Computed values

Task: estimate the r²SCAN with HSE06 band edges result for a Se-site vacancy (V_Se) in CuSe7SiTb3 [P63] (Wyckoff 6c, x = 0.1, y = 0.58, z = 0.74) (remark: further charges may be stable).
Answer: no-phonon line energy for electron trapping by the defect in charge state +2 1.21 eV, relaxation energy for electron capture in charge state +2 0.87 eV, mean phonon energy Eph for capture of an electron by the +2 charge state 6 meV, lower limit on the Huang–Rhys factor for electron capture by a center of charge +2 151.8 and classical electron capture barrier ΔEb (initial charge +2) 0.03 eV

Q: What does r²SCAN with HSE06 band edges give for Ba-site K (K_Ba) in Ba4Nb2O12Te [R3m] (Wyck. 3a, frac. coords. 0 0 0.15) (remark: further charges may be stable)?
A: The no-phonon line energy for electron trapping by the defect in charge state 0 is 3.52 eV, the relaxation energy for electron capture in charge state 0 is 1.11 eV, the mean phonon energy Eph for capture of an electron by the 0 charge state is 55 meV, the lower limit on the Huang–Rhys factor for electron capture by a center of charge 0 is 20.3, the classical electron capture barrier ΔEb (initial charge 0) is 1.31 eV and the emission maximum assuming radiative electron capture by a center of charge 0 is 2.41 eV.

Task: estimate the r²SCAN with HSE06 band edges result for P vacancy in chalcopyrite ZnGeP2 [I-42d] (remark: further charges may be stable).
Answer: no-phonon line energy for electron trapping by the defect in charge state 0 0.99 eV, relaxation energy for electron capture in charge state 0 0.25 eV, mean phonon energy Eph for capture of an electron by the 0 charge state 27 meV, lower limit on the Huang–Rhys factor for electron capture by a center of charge 0 9.4, classical electron capture barrier ΔEb (initial charge 0) 0.55 eV and emission maximum assuming radiative electron capture by a center of charge 0 0.74 eV

Task: estimate the HSE result for Ga-site Mg (Mg_Ga) in Al7GaO12 [R-3] (remark: further charges may be stable).
Answer: no-phonon line energy for electron trapping by the defect in charge state 0 6.78 eV, relaxation energy for electron capture in charge state 0 1.36 eV, mean phonon energy Eph for capture of an electron by the 0 charge state 75 meV, lower limit on the Huang–Rhys factor for electron capture by a center of charge 0 18.2, classical electron capture barrier ΔEb (initial charge 0) 5.38 eV and emission maximum assuming radiative electron capture by a center of charge 0 5.42 eV

Task: estimate the r²SCAN with HSE06 band edges result for F-site S (S_F) in FO4PZr [C2/c] (remark: further charges may be stable).
Answer: no-phonon line energy for electron trapping by the defect in charge state 0 3.34 eV, relaxation energy for electron capture in charge state 0 1.29 eV, mean phonon energy Eph for capture of an electron by the 0 charge state 61 meV, lower limit on the Huang–Rhys factor for electron capture by a center of charge 0 21.0, classical electron capture barrier ΔEb (initial charge 0) 0.82 eV and emission maximum assuming radiative electron capture by a center of charge 0 2.05 eV

Q: What does r²SCAN with HSE06 band edges give for a Mg antisite on the Al site (Mg_Al) in AlCuMg2Se4 [I-42m] (remark: further charges may be stable)?
A: The no-phonon line energy for electron trapping by the defect in charge state 0 is 2.09 eV, the relaxation energy for electron capture in charge state 0 is 0.14 eV, the emission maximum assuming radiative electron capture by a center of charge 0 is 1.95 eV and the PL band width W(300 K) for electron capture by the 0 state is 0.20 eV.

Q: What does r²SCAN with HSE06 band edges give for a H interstitial (H_i) in O5TaV [P21/c] (remark: further charges may be stable)?
A: The ZPL for capture of a valence-band hole (initial charge state 0) is 3.19 eV, the E_rel (h⁺ capture at q = 0) is 0.91 eV, the average phonon energy for hole capture in charge state 0 is 102 meV, the Huang–Rhys factor (lower bound) for hole capture in the 0 charge state is 9.0, the crossing-point barrier for nonradiative multiphonon hole capture by the center in charge state 0 is 1.42 eV and the emission peak energy for radiative hole capture in charge state 0 is 2.28 eV.

Task: estimate the HSE result for Ta-site W (W_Ta) in wolframite-type GaO4Ta.
Answer: ZPL for capture of a valence-band hole (initial charge state 0) 3.74 eV, E_rel (h⁺ capture at q = 0) 0.99 eV, average phonon energy for hole capture in charge state 0 84 meV, Huang–Rhys factor (lower bound) for hole capture in the 0 charge state 11.7, crossing-point barrier for nonradiative multiphonon hole capture by the center in charge state 0 1.92 eV and emission peak energy for radiative hole capture in charge state 0 2.75 eV

Task: estimate the r²SCAN+rVV10 with HSE06 band edges result for Se-site I (I_Se) in BRbSe3 [P21/c] (Wyckoff 4e, x = 0.04, y = 0.69, z = 0.86).
Answer: no-phonon line energy for electron trapping by the defect in charge state 0 1.13 eV, relaxation energy for electron capture in charge state 0 0.67 eV, mean phonon energy Eph for capture of an electron by the 0 charge state 29 meV, lower limit on the Huang–Rhys factor for electron capture by a center of charge 0 23.5 and classical electron capture barrier ΔEb (initial charge 0) 0.08 eV

Task: estimate the r²SCAN with HSE06 band edges result for N-site O (O_N) in Al2C3N6 [R-3c] (remark: further charges may be stable).
Answer: ZPL for capture of a valence-band hole (initial charge state 0) 2.85 eV, E_rel (h⁺ capture at q = 0) 2.18 eV, average phonon energy for hole capture in charge state 0 90 meV, Huang–Rhys factor (lower bound) for hole capture in the 0 charge state 24.3 and crossing-point barrier for nonradiative multiphonon hole capture by the center in charge state 0 0.05 eV

Task: estimate the r²SCAN+rVV10 with HSE06 band edges result for Hf-site Zr (Zr_Hf) in HfI4 [C2/c].
Answer: ZPL for capture of a valence-band hole (initial charge state -1) 2.64 eV, E_rel (h⁺ capture at q = -1) 0.37 eV, average phonon energy for hole capture in charge state -1 16 meV, Huang–Rhys factor (lower bound) for hole capture in the -1 charge state 22.9, crossing-point barrier for nonradiative multiphonon hole capture by the center in charge state -1 3.47 eV and emission peak energy for radiative hole capture in charge state -1 2.27 eV

Task: estimate the HSE result for a Ta interstitial (Ta_i) in α-N4Si3.
Answer: no-phonon line energy for electron trapping by the defect in charge state +2 3.43 eV, relaxation energy for electron capture in charge state +2 0.57 eV, mean phonon energy Eph for capture of an electron by the +2 charge state 84 meV, lower limit on the Huang–Rhys factor for electron capture by a center of charge +2 6.7, classical electron capture barrier ΔEb (initial charge +2) 3.62 eV and emission maximum assuming radiative electron capture by a center of charge +2 2.86 eV